Calculated properties

PET-OMat-S+D3(BJ) (machine-learned potential) run on ordered CdSe0.25S0.75 [P-43m, no. 215] finished: mean atomic volume = 26.0 Å³/atom